Calculated properties

Calculations on Cu2SiO4 in I-42m with r2SCAN meta-GGA yield a magnetic moment of 0.00 μB/atom.
Calculations on Zn3Fe2Al4Te12 in I-42m with r2SCAN+rVV10 yield a magnetic moment of 0.00 μB/atom.
Calculations on KNiO2 in P41212 with HSE06 hybrid DFT yield a magnetic moment of 0.00 μB/atom.
With r2SCAN meta-GGA, we obtain for Bi2O3 in Cmcm a magnetic moment of 0.00 μB/atom.
Calculations on Cr2AlC MAX phase in P63/mmc with r2SCAN meta-GGA yield a magnetic moment of 0.00 μB/atom.
With r2SCAN meta-GGA, we obtain for SrW4Ge in P21/m a magnetic moment of 0.00 μB/atom.
With rev-vdW-DF2, we obtain for C5H4 in Cm a magnetic moment of 0.00 μB/atom.
Calculations on SrAlC2 in R-3m with r2SCAN meta-GGA yield a magnetic moment of 0.00 μB/atom.
Calculations on La3B2 in Cmmm with r2SCAN meta-GGA yield a magnetic moment of 0.00 μB/atom.
Calculations on TlAgRhMo2O3(PO4)3 in P21/m with r2SCAN+U yield a magnetic moment of 0.00 μB/atom.
Calculations on Na3FeSc2Ir2O9 in R3m with r2SCAN meta-GGA yield a magnetic moment of 0.00 μB/atom.
With r2SCAN meta-GGA, we obtain for MnAlOsO6 in P-421m a magnetic moment of 0.00 μB/atom.
Calculations on Zr3Ta2Ga2Si in Cmcm with r2SCAN meta-GGA yield a magnetic moment of 0.00 μB/atom.
Calculations on BeAl2Sn2N4 in P21 with r2SCAN+rVV10 yield a magnetic moment of 0.00 μB/atom.
With r2SCAN+rVV10, we obtain for RhTaMoO7 in C2 a magnetic moment of 0.00 μB/atom.
With r2SCAN+rVV10, we obtain for ZrSbF7 in Cmme a magnetic moment of 0.00 μB/atom.
With r2SCAN+rVV10, we obtain for GaP3N6 in C2/c a magnetic moment of 0.00 μB/atom.
Calculations on GeRu2O6 in Cmmm with r2SCAN meta-GGA yield a magnetic moment of 0.00 μB/atom.
Calculations on FrNdZnPo3 in Cmcm with r2SCAN+rVV10 (remark: 4f moments left out) yield a magnetic moment of 0.00 μB/atom.
With r2SCAN meta-GGA, we obtain for BaZn2S3 in Pbcn a magnetic moment of 0.00 μB/atom.
With r2SCAN meta-GGA, we obtain for Cr3AlC in Pm-3m a magnetic moment of 1.40 μB/atom.
Calculations on Tl6Se2S in P31m with HSE06+D3 yield a magnetic moment of 0.00 μB/atom.
Calculations on PNTe in P-62m with r2SCAN+rVV10 yield a magnetic moment of 0.00 μB/atom.
With r2SCAN meta-GGA, we obtain for Rh2IrSn in Pmmn a magnetic moment of 0.00 μB/atom.